Formula	Space group	Functional	Result
Sc₅AsSe₄	I4/m	r2SCAN+rVV10	mass per unit volume 5.06 g/cm3; energy above the convex hull of competing phases 13 meV atom⁻¹; energy of cohesion 5.32 eV/atom; DOS at the Fermi level 0.58 per eV per atom
Ta₃In	P4/mmm	DFT-r2SCAN	elongation of the Wulff shape 1; equilibrium crystal shape (ECS) flatness 1.16; Wulff area ratio A_{hkl}/A_total for the dominant form 27 %; mean surface energy of the equilibrium morphology 2.13 J m-2; formation energy at a particle size of 5 nm 0.315 eV/atom; sphericity Ψ of the equilibrium particle shape 0.94
Mn₄Fe₃Al	Cm	DFT-r2SCAN	magnetization M 1.80 μ_B/atom
Ca₂GaPbN	P2₁/m	DFT-r2SCAN	mass per unit volume 5.48 g/cm3; energy of cohesion 3.47 eV/atom; DOS at the Fermi level 0.282 per eV per atom
Ba₂Cu₆As₃	P6̄2m	DFT-r2SCAN	V/N 21.3 A^3/atom
ordered Hf₀.₅Zr₀.₅C	P4/mmm	DFT-r2SCAN	elongation of the Wulff shape 1.01; equilibrium crystal shape (ECS) flatness 1; mean surface energy of the equilibrium morphology 1.78 J m-2; formation energy at a particle size of 5 nm -0.828 eV/atom; sphericity Ψ of the equilibrium particle shape 0.81
ScHf₅N₆	C2/m	DFT (LDA)	magnetization M 0.00 μ_B/atom
ScTi₃N₄	Cmmm	r2SCAN, for its lowest face	E_surf 1.45 J m-2; work function 2.55 eV